Simulation summary

With r2SCAN+rVV10, we obtain for Ru2SiGe in Fm-3m (remark: doubtful: it includes the strain energy of another functional's geometry) a ΔE relative to the P3̄m1 configuration of 13.76 meV per atom.
With r2SCAN, we obtain for ZrTaCSn in P63mc (remark: doubtful) a ΔE relative to the P3̄m1 configuration of 0.071 meV per atom.